Ge(110), with one H on each top Ge atom, etch step (*Ge)(*GeH)2GeH + I(g) → (*Ge)(*GeH)2Ge• + HI(g) (I• taking H), 1.36 nm² cell by rev-vdW-DF2//r²SCAN+rVV10 (remark: r2SCAN+rVV10 missed its lab check on barriers; a barrierless path may exist; a lower path may exist; no saddle was found; semilocal DFT tends to lower or remove radicals' barriers) -> activation barrier (from the adsorbed state) 0.43 eV
otherwise saturated H/Si(110) surface, reaction Si(SiH3)4(g) → Si(SiH3)3* + SiH3* (dissociative adsorption) at two bonded surface atoms (bare Si and bare Si), calculated in a cell of 1.25 square nanometers by HSE06-D3(BJ)//r²SCAN+rVV10 with a ωB97M-V cluster correction (remark: r2SCAN+rVV10 missed its lab check on barriers) -> activation barrier (from the adsorbed state) 0.86 eV, transition-state energy (relative to the separated reactants) 0.04 eV, reverse barrier 2.59 eV, overall barrier (largest rise from any state to a later one) 0.86 eV
α-cristobalite SiO2(101) with 4.9 single silanols per nm², reaction O-SiCl3* + NH3 → O-SiCl2(NH2)* + HCl (co-reactant's ligand exchange; following O-H* + SiCl4 → O-SiCl3* + HCl; the grafted Si is bonded to one O of the surface), 1.63 nm² cell by ωB97M-V//r²SCAN+rVV10 (remark: r2SCAN+rVV10 missed its lab check on barriers) -> activation barrier (largest rise from a minimum to a saddle) 0.64 eV, transition-state energy (relative to the separated reactants) -0.03 eV
β-ZrF4 (100) surface, ligand transfer F* + SiCl3(CH3) → Cl* + SiFCl2(CH3), which hands Cl to a top Zr atom (originally bonded to 6 F), simulation cell with a 1.54 nm² cross-section parallel to the surface by r²SCAN+rVV10 (remark: this method missed its lab check on barriers) -> activation barrier (from the adsorbed state) 0.87 eV, transition-state energy (relative to the separated reactants) 0.16 eV, reverse barrier (from the adsorbed products) 0.96 eV, overall barrier (largest rise from any state to a later one, desorption included) 0.87 eV